Computed values

Q: What does DFT (LDA) give for ZnTe (zinc telluride) (sheared by +6.75% between the [001] and [110] axes) (remark: doubtful)?
A: The static dielectric constant is 11.5.
In the lab, unstrained ZnTe (sphalerite, F-43m) shows a static permittivity of 9.67.

Q: What does DFT-PBEsol give for Rb2TeS2 (Cmc21) (remark: doubtful)?
A: The static dielectric constant is 11.8.